Calculated properties

the gas-phase dissociation Ru(dmbd)(CO)3 → Ru(CO)3 + dmbd (dmbd: 2,3-dimethylbutadiene) was studied in B2GP-PLYP-D3(BJ)//ωB97X-D3(BJ) (remark: not checked against measurements), where its bond dissociation energy at 0 K equals 3.06 eV.

Within HSE06, O vacancy with added S near the amorphous Al₂O₃/amorphous InGaZnO₄ interface (0.7 Å into the amorphous InGaZnO4 from interface 2) (remark: one site in one model; a lower structure may be missing; includes a wider rearrangement of the stack; an unsure charge correction; not checked against measurements) is found to have a binding energy (positive if bound) relative to a free S atom (Fermi level at the VBM of amorphous InGaZnO4) of 6.49 eV and a binding energy (positive if bound) relative to a free S atom (Fermi level at mid-gap of amorphous InGaZnO4) of 3.86 eV.

Within HSE06, the O vacancy paired with Al on the Hf site in monoclinic HfO₂ [P2₁/c] (in its lowest form at each charge) (remark: not checked against measurements) is found to have a relaxation volume (charge +1, Fermi level at the valence band top) of -4.0 Å³, a relaxation volume (charge +1, Fermi level at the conduction band bottom) of -3.9 Å³, a slope of the formation energy with tensile biaxial strain in the (001) plane (charge +1, Fermi level at the valence band top) of 155 meV/% and a slope of the formation energy with tensile strain under uniaxial stress along [100] (charge +1, Fermi level at the valence band top) of 45 meV/%.

the gas-phase ion-pair dissociation e⁻ + SiHFClI → SiHFCl⁺ + I⁻ + e⁻ was studied in PBE0-D3(BJ)//ωB97X-D3(BJ) (remark: not checked against measurements), where its thermochemical threshold energy at 0 K equals 8.39 eV.

Within r²SCAN + Landauer transport, Mo at the Σ5 (210)[001] symmetric tilt grain boundary in fcc Rh (substituting for Rh, 6.19 solute atoms per nm²) (remark: this method missed its lab check on pure metals' clean boundaries; may not be converged) is found to have a specific resistance added to the clean boundary's of 0.331 fΩ m², a specific resistance of 0.640 fΩ m², a mean electron reflection probability of 60.1 % and a Landauer conductance per area of 0.9395 ×10¹⁵ S/m².

O vacancy with added F near the amorphous HfO₂/amorphous InGaZnO₄ interface (6.3 Å into the amorphous InGaZnO4 from interface 1) was studied in HSE06 (remark: one site in one model; not checked against measurements), where its binding energy (positive if bound) relative to a free F atom (charge +1 before and after) equals 5.82 eV.

Within LAK ΔSCF on r²SCAN geometries, an O atom (bonded to 3 Hf at 2.12 to 2.18 Å and 1 Ti at 2.25 Å; 5.1 Å from the defect's centre; 2.2 Å into the monoclinic HfO2(010) from the electrode's outer plane) at an O vacancy (4.2 Å into the monoclinic HfO2(010) from the electrode's outer plane) in a stack of (010)-oriented monoclinic HfO₂ between two (001)-oriented TiN electrodes (remark: atoms' shifts narrowly missed their lab check; one small model of the interface; the stack has a lower, rebuilt form; atoms move off their sites; the shift's zero is unsure by a few tenths of an eV) is found to have a core-level O 1s binding-energy shift (relative to the mean line 3 to 5.5 Å from the metal in the monoclinic HfO2(010) without the defect) of 0.40 eV.

the reaction Cu(acac)2* → Cu(CH3C(O)CHC(CH2)O)(acac)* + H* on Al-terminated θ-CuAl2(001) precovered with 5.5 C2H5 per nm² (1.83 nm² cell, acac: acetylacetonate) was studied in RPBE//rev-vdW-DF2 (remark: the surface itself rearranges; the layer rearranges into a higher form than its reference, and a lower one may exist; it binds differently on the clean surface), where its energy of the transition state less that on the clean surface, both relative to the gas equals 6.34 eV.

Within r²SCAN-D4//ωB97X-D3(BJ), the splitting of a free CH₂FCF₃ molecule into neutral CF₃CH₂ and F fragments (parent molecule: 1,1,1,2-tetrafluoroethane) (remark: not checked against measurements) is found to have a bond dissociation energy at 0 K of 4.52 eV.

A Ga atom (bonded to 4 O at 1.82 to 1.87 Å) in amorphous InGaZnO4 (cooled at 3 K/ps) (defect-free, quenched sample 7) was studied in r²SCAN with semicore states (remark: such values missed their lab check; a learned potential made the glass), where its quadrupole coupling C_Q of ⁷¹Ga equals 14.6 MHz.

cyclo[CH(SiI)CHCHCHCH]* -> (Cp)* + SiI* on Si-terminated CoSi₂(111) was studied in harmonic transition-state theory on optB88-vdW//rev-vdW-DF2 (remark: the same calculation in rev-vdW-DF2 missed its lab check on barriers), where its log10 of the forward rate constant in s⁻¹ (200 °C) equals 8.7, its log10 of the forward rate constant in s⁻¹ (300 °C) equals 9.7, its log10 of the forward rate constant in s⁻¹ (400 °C) equals 10.4 and its log10 of the backward rate constant in s⁻¹ (300 °C, per site at unit coverages) equals 10.5.

Within scalar-relativistic r²SCAN, an isolated pair of neutral Ru and I atoms (lowest electronic state found) is found to have a highest occupied orbital energy (0.8 Å apart) of -4.52 eV, a highest occupied orbital energy (0.9 Å apart) of -4.96 eV, a highest occupied orbital energy (1 Å apart) of -5.16 eV, a highest occupied orbital energy (1.1 Å apart) of -5.15 eV, a highest occupied orbital energy (1.2 Å apart) of -4.44 eV and a highest occupied orbital energy (1.3 Å apart) of -5.10 eV.

the (21-33) twin boundary in hcp Ru was studied in r2SCAN (remark: this method missed its lab check), where its grain boundary energy equals 1.919 J/m² and its excess volume per area equals 0.26 Å.

Within r²SCAN+rVV10, the reaction Hacac → C5H8O2* (in which the surface's Si-Si bond parts; Hacac = acetylacetone (enol)) on Si(100)-(2×1) with H-Si-Si-H surface dimers (one H per dimer atom) (1.18 nm² cell) (remark: not checked against measurements) is found to have a reaction energy (from the separated reactants to the adsorbed products) of -0.69 eV.

Within rev-vdW-DF2, H₂O(ads) on Co(0001) is found to have a zero-point energy change on adsorption of 0.07 eV, a net Bader charge on the adsorbate of 0.01 e, a work function change on adsorption (one adsorbate per 0.85 nm²) of -0.61 eV and a highest harmonic wavenumber of the adsorbate of 3641 cm-1.

Within rev-vdW-DF2, the HfH adsorbate on the Hf/N-terminated HfN(100) facet is found to have a net Bader charge on the adsorbate of -0.06 e, a work function change on adsorption (one adsorbate per 1.03 nm²) of 0.11 eV and a highest harmonic wavenumber of the adsorbate of 1321 cm-1.